Calculated properties

When AlInSc₂N₄(112̄0) surface (No. 166) (6.3 Å thick film) is calculated with LDA, the conduction band minimum below the vacuum level is 3.58 eV.
When ordered Hf₀.₅Zr₀.₅O₂(010) surface (No. 59) (7.2 Å thick film) is calculated with PBE, the conduction band minimum below the vacuum level is 2.34 eV.
When a nanosheet of CdCl₂ (cadmium chloride) (No. 166) (thickness of 2 layers) is calculated with PBE, the conduction band minimum below the vacuum level is 4.24 eV.
When the (100) surface of LaCuOS (P4/nmm) (7.9 Å film) is calculated with PBEsol, the conduction band minimum below the vacuum level is 2.39 eV.
When the (010) surface of AlBN2 (Cm) (6.7 Å film) is calculated with optB88-vdW, the conduction band minimum below the vacuum level is 2.92 eV.
When ordered Sr₀.₅Ca₀.₅H₂(010) surface (No. 26) (13.9 Å thick film) is calculated with PBEsol, the conduction band minimum below the vacuum level is 1.10 eV.
We ran HSE06 on ordered CdS₀.₅Te₀.₅(112̄0) surface (No. 156) (8.7 Å thick film) and found that its conduction band minimum below the vacuum level is 3.64 eV.
When B1 potassium iodide(001) surface (14.0 Å thick film) is calculated with PBE, the conduction band minimum below the vacuum level is 1.83 eV. As measured, KI (Fm-3m) has an electron affinity of 1.1 eV.